Simulation summary

TiTaGe2Si2 (space group F222), -0.75% uniaxial strain along [100] by r2SCAN -> near-Fermi-level density of states (DOS, window half-width ≈ 0.2 eV) 0.268 states/eV per atom, ΔE vs. the undeformed cell 0.850 meV atom⁻¹, longitudinal stress in uniaxial tension (+) or compression (−) -2.365 GPa
Ga3AlAs3Sb (space group Pmm2) by PET-OMAD-S (machine-learned potential) (remark: without LO-TO splitting) -> top zone-centre optical mode 353 1/cm
HgZnSiSe4 (space group I-4) by PET-OMAD-S (machine-learned potential) -> mean atomic volume 25 Å³/atom
Cu₂FeSnS₄ (space group Fmm2, orthorhombic) by r2SCAN -> magnetic moment per atom 0.0 μB/atom